Simulation summary

Calculations on gaseous 2-C4F6 (name: hexafluoro-2-butyne) with CCSD(T)//ωB97X-D3(BJ) (remark: not checked against measurements) yield a VDE (anion) of 2.17 eV.